| Compound | Symmetry | Case | Method | Remark | Result | expt. |
|---|---|---|---|---|---|---|
| intermetallic ScNb₂Rh₉ | P4/mmm | - | vdW-DF-cx | - | energy of formation -0.6 eV per atom | - |
| (100) In₃Ga₂Te₃Se₂ surface | I4/mmm | film 4.2 angstroms in thickness | DFT-r2SCAN | doubtful | density of states within about 0.2 eV of the Fermi level 0.330 states/eV per atom | - |
| ZrTiN (zirconium titanium nitride) | Pmmn | - | AM05 | - | density of states within about 0.4 eV of the Fermi level 0.712 states/eV per atom | - |
| (110) intermetallic NiAu₂Zn₃ surface | P4/mmm | film 8.5 angstroms in thickness | DFT-HSE06 | doubtful: it includes the strain energy of another functional's geometry | surface energy 1.1 J/m² | - |
| (100) intermetallic Ag₅Sn surface | C2/m | film 9.5 angstroms in thickness | HISS | doubtful: it includes the strain energy of another functional's geometry | surface energy 0.7 J/m² | - |
| FrLuSe₂ (francium lutetium selenide) | R3̄m | (112̄0) slab, film 10.3 angstroms in thickness | r²SCAN+rVV10 | - | surface energy 0.6 J/m² | - |
| (100) orthorhombic CrB surface | - | film 8.7 angstroms in thickness | DFT-HSE06 | - | work function 4.3 eV | CrB (Cmcm): work function 3.03 eV (298 K) |
| K4Ru2OCl10 | I4/mmm | - | DFT-PBEsol | - | calculated widest gap near the Fermi level 1.026 eV; calculated gap between filled and empty levels 0.580 eV | - |
| Y3Ni2CuAl3 | P-62m | (10-10) surface, 12.1 Å film | DFT-HSE06 | - | density of states within about 0.2 eV of the Fermi level 0.589 states/eV per atom | - |
| Cs₃CdCl₅ (cesium cadmium chloride) | I4/mcm | point defect Vac_Cd×, 36-atom supercell, referenced to the pure elements | DFT-r2SCAN | - | defect formation energy 5.4 eV | - |
| CsCu₄Se₃ (cesium copper selenide) | P4/mmm | point defect Vac_Cs×, supercell of 32 atoms | DFT (LDA) | - | density of states within about 0.4 eV of the Fermi level 0.544 states/eV per atom | - |
| ScGe2TaO8 | I-4m2 | S substituting for O (site 1 of 2), 1 in 32 | DFT-HSE06 | - | calculated widest gap near the Fermi level 4.354 eV; calculated gap between filled and empty levels 4.354 eV | - |
| (100) intermetallic CaPdCuGa₂ surface | I4̄m2 | film 6.4 angstroms in thickness | HISS | doubtful: it includes the strain energy of another functional's geometry | surface energy 1.0 J/m² | - |
| Cr₅P₄ (chromium phosphide) | I4/m | - | HSE12s | - | density of states within about 0.4 eV of the Fermi level 0.328 states/eV per atom | - |
| intermetallic NbCuIn₂ | P4/mmm | point defect Mo_Nb, 1 out of 8 | DFT-PBEsol | - | substitution energy 1.1 eV | - |
| intermetallic NbAu₂ | Cmcm | point defect Cu_Au, 1 out of 24 | r²SCAN+SOC | doubtful: it includes the strain energy of another functional's geometry | substitution energy 0.5 eV | - |
| (0001) Fe surface | R3̄m | film 7.7 angstroms in thickness | DFT (LDA) | - | net moment 0.3 μB per atom | - |
| (100) intermetallic LaTi₂Ga₄ surface | I4/mmm | film 3.4 angstroms in thickness | HISS | - | density of states within about 0.2 eV of the Fermi level 1.057 states/eV per atom | - |
| Sc₅As₃ (scandium arsenide) | P6₃/mcm | point defect Asᵢ×, supercell of 32 atoms | DFT-r2SCAN | - | largest shift of a host atom 0.129 Å | - |
| BaCu2O2 | I41/amd | - | mBJ | - | calculated widest gap near the Fermi level 1.568 eV; calculated gap between filled and empty levels 1.568 eV | - |
| Nb₅Si₃ (niobium silicide) | Fmmm | point defect Pt_Nb (11-fold site), 1 out of 20 | TM | doubtful: it includes the strain energy of another functional's geometry | substitution energy 1.3 eV | - |
| Ta8Rh | I4/mmm | - | PET-OMat-S (machine-learned potential) | - | elastic constant C44 56.24 GPa; Poisson's ratio (Hill average) 0.375; longitudinal speed of sound in a polycrystal 4.102 km/s; transverse speed of sound in a polycrystal 1.835 km/s; elastic Debye temperature 236.4 K | - |
| La₂PtCuGe₄ (lanthanum platinum copper germanide) | Amm2 | - | r²SCAN+SOC | doubtful: it includes the strain energy of another functional's geometry | energy of formation -0.8 eV per atom | - |
| TaSiTe | P4/nmm | sheet, layer number N = 1 | rVV10 | - | work function 4.3 eV | - |
| Mg₄Al₃GaS₁₀ (magnesium aluminum gallium sulfide) | Cm | - | r²SCAN+D3(BJ) | - | mean distance from Ga to its 4 nearest neighbours 2.303 Å; mean distance from Al to its 4 nearest neighbours 2.278 Å | - |
| RbCO2 | Pbam | - | r²SCAN+D3(BJ) | - | energy of formation -1.7 eV per atom | - |
| (101̄0) intermetallic Ti₂CuAl₃ surface | P6₃/mmc | film 8.9 angstroms in thickness | r²SCAN+D3(BJ) | - | work function 4.1 eV | - |
| L12 Pt₃In | - | point defect Al_Pt, 1 out of 24 | DFT-HSE06 | - | density of states within about 0.4 eV of the Fermi level 0.419 states/eV per atom | - |
| NbCo3 | Pmmn | - | OFR2 | doubtful: it includes the strain energy of another functional's geometry | energy of formation -0.1 eV per atom | NbCo3 (phase not stated): formation enthalpy -14.1 kcal/mol (298 K) |
| β-ZrSi | Cmcm | point defect Au_Si, 1 out of 12 | DFT-HSE06 | - | substitution energy 1.0 eV | - |
| YPt₃P (yttrium platinum phosphide) | Pm | point defect Se_P, 1 out of 6 | DFT-HSE06 | - | substitution energy 1.9 eV | - |
| intermetallic TaNi | P4/mmm | point defect Vac_Ni×, supercell of 32 atoms | DFT-PBEsol | - | density of states within about 0.4 eV of the Fermi level 0.922 states/eV per atom | - |